Computed values

DD-PBE0 gives an O vacancy in amorphous InGaZnO4 (cooled at 3 K/ps) (168-atom sample no. 3, Fermi level at the conduction band minimum, against ½O2) (remark: a learned potential made the glass; not checked against measurements) a lowest formation energy plus long-range migration barrier (charge +2) of 4.35 eV.